With DFT (LDA), we obtain for SiSn (1 0 0) [Pmma, No. 51] (H-terminated 16.6 Å slab) an electron affinity of 3.96 eV. Calculations on the (111) surface of L12 Pt3Fe [Pm-3m] (6.7 Å film) with vdW-DF-cx (remark: not the ground state; doubtful: it includes the strain energy of another functional's geometry) yield a surface energy of 2.25 J/m². With DFT-PBE, we obtain for CsMoFeP$_2$ (1 0 0) [I$\bar{4}$m2, No. 119] (3.9 Å thick film) (remark: doubtful) a largest spin moment on one atom of 2.293 μB, a density of states within about 0.2 eV of the Fermi level of 0.809 states/eV per atom and a spin polarisation near the Fermi level of 10.32 %. Calculations on SiGe [P3m1, No. 156] with DFT (LDA) (remark: doubtful: it includes the strain energy of another functional's geometry) yield a formation energy of 0.03 eV per atom. With SevenNet-l3i5 (machine-learned potential), we obtain for the V$_{Gd}$ (q = 0) defect in NaGdO$_2$ [I4$_1$/amd, No. 141] (32-atom supercell, elemental reference states) a formation energy of 11.77 eV. Calculations on cubic Laves phase MgZn$_2$ with DFT-PBEsol (remark: doubtful: the k-mesh, or the interpolation on it, may be too coarse) yield a density of states within about 0.4 eV of the Fermi level of 0.296 states/eV per atom. With DFT (LDA), we obtain for the (111) surface of YSn3 [Pm-3m] (10.6 Å film) a work function of 4.12 eV. Calculations on the (110) surface of rock-salt NbC [Fm-3m] (11.0 Å film) with WC yield a work function of 3.94 eV. Experiment gives NbC (Fm-3m) a work function of 4.02 eV (298 K). Calculations on a free-standing 2D crystal of As$_2$S$_3$ with DFT-PBEsol yield a mean distance to the nearest neighbour of 2.267 Å, a height between the outermost atoms of 2.672 Å, a lattice constant a of 4.153 Å, a lattice constant b of 11.38 Å and a mean distance from S to its 2 nearest neighbours of 2.287 Å. With SevenNet-l3i5 (machine-learned potential), we obtain for RuNiSi$_2$ (1 1 0) [P4/mmm, No. 123] (8.2 Å thick film) a surface energy of 1.11 J/m². Calculations on c-BN (1 1 0) (6.4 Å thick film) with DFT-PBEsol yield a surface energy of 3.18 J/m². Calculations on VWSi$_4$ (0 1 0) [Cmmm, No. 65] (3.9 Å thick film) with MACE-MPA-0 (machine-learned potential) yield a surface energy of 2.13 J/m².